Computed values

RPBE on r2SCAN geometries run on ZrB2 [P6/mmm], Ga incorporated on the B sublattice (remark: not checked against measurements; may not be converged with the cell's size) finished: heat of solution of gallium (references: bulk Ga and bulk B) = 2.98 eV
r2SCAN + T-matrix and Boltzmann transport run on AlN, Ni incorporated on the Al sublattice, 1×10²⁰ defects per cm³ in the -2 charge state, 1 unpaired spin each, without phonon-carrier scattering, isotropic average (remark: this method missed its lab check on dopants that give free carriers; the defect's scattering is probably a little low; leaves out scattering by the defect's spin or reorientation) finished: phononic thermal conductivity kph at 200 K = 189 W m-1 K-1, phononic thermal conductivity kph at 400 K = 104 W m-1 K-1, phononic thermal conductivity kph at 600 K = 75.3 W m-1 K-1